When a (010) slab of boron carbide (B4C) (Cm) is calculated with r²SCAN, the ionization potential is 5.5 eV.
When a (110) slab of pentaborane (B5H9) (I4mm) is calculated with r²SCAN, the ionization potential is 7.4 eV.
When the MgAl2SnN4(102) surface (I-42m) is calculated with r²SCAN, the ionization potential is 4.9 eV.
When the (110) surface of PbIn2O5 (Cmcm) is calculated with r2SCAN+rVV10, the ionization potential is 6.7 eV.
We ran r2SCAN+rVV10 on the stannite Cu2ZnSiTe4(001) surface and found that its ionization potential is 4.7 eV.
We ran r²SCAN on a (001) slab of barium thiosilicate (Ba2SiS4) (Pnma) and found that its ionization potential is 4.7 eV.
We ran r2SCAN+U on the Cr8O21(012) surface (P-1) and found that its ionization potential is 7.7 eV.
When the (103) surface of Ho2O2Se (I4/mmm) is calculated with r²SCAN (remark: 4f levels left out), the ionization potential is 4.3 eV.
We ran r²SCAN on the Nd3Cu3Bi4(110) surface (I-43d) (remark: 4f levels left out) and found that its ionization potential is 4.3 eV.
When the LaBi3S6(101) surface (P2_1/m) is calculated with r2SCAN+rVV10, the ionization potential is 6.0 eV.
We ran r²SCAN on the ZnAl2GeN4(102) surface (I-42m) and found that its ionization potential is 5.3 eV.
We ran r²SCAN on the Cu6CrO8(110) surface (Fm-3m) and found that its ionization potential is 5.2 eV.
We ran r2SCAN+D4 on a (100) slab of phosphorus (P) (C2/m) and found that its ionization potential is 6.3 eV.
When the (112) surface of Ba5Bi2O2 (P4/mmm) is calculated with r2SCAN+rVV10, the ionization potential is 3.1 eV.
We ran r2SCAN+rVV10 on the (0001) surface of Sb2TeBr (R-3m) and found that its ionization potential is 5.3 eV.
We ran r2SCAN+rVV10 on the RbK2Au3Sb2(0001) surface (R-3m) and found that its ionization potential is 3.0 eV.
When the LiCa3RuO6(11-20) surface (R-3c) is calculated with r²SCAN, the ionization potential is 3.8 eV.
We ran r2SCAN+rVV10 on the triclinic Na4P4O12·4H2O(01-1) surface and found that its ionization potential is 7.6 eV.
We ran r²SCAN on the Gd3InO6(21-34) surface (R-3) and found that its ionization potential is 4.7 eV.
We ran r²SCAN on the anti-PbCl2-type rubidium sulfide(011) surface and found that its ionization potential is 2.7 eV.
We ran r2SCAN+rVV10 on the (001) surface of Tl3PmS3 (P21/m) (remark: 4f levels left out) and found that its ionization potential is 4.8 eV.
When the Li3TbTe3(0001) surface (R-3) is calculated with r2SCAN+rVV10 (remark: 4f levels left out), the ionization potential is 4.8 eV.
When the (100) surface of monoclinic ScOF (P21/c) is calculated with r²SCAN, the ionization potential is 7.7 eV.
When the ordered HgTe0.75Se0.25(110) surface (Pmn2_1) is calculated with r2SCAN+rVV10, the ionization potential is 5.3 eV.
We ran r2SCAN+rVV10 on the CdIn4As4Se(11-20) surface (R3m) and found that its ionization potential is 5.2 eV.
We ran r2SCAN+rVV10 on the (110) surface of Bi4O7 (P-1) and found that its ionization potential is 5.1 eV.
We ran r²SCAN on a (100) slab of lithium zinc thiophosphate (LiZnPS4) (I-4) and found that its ionization potential is 6.5 eV.
We ran r2SCAN+rVV10 on the (011) surface of RbNa2P (Pmmn) and found that its ionization potential is 2.3 eV.
When a (110) slab of strontium hexafluorozirconate (SrZrF6) (Cmme) is calculated with r²SCAN, the ionization potential is 9.0 eV.
When the ordered CdSe0.25S0.75(010) surface (Pmn2_1) is calculated with r2SCAN+rVV10, the ionization potential is 6.1 eV.
We ran r2SCAN+rVV10 on the ordered Cd0.8Zn0.2S(11-20) surface (R3m) and found that its ionization potential is 6.3 eV.
When the LiBeP(001) surface (P4/nmm) is calculated with r²SCAN, the ionization potential is 3.2 eV.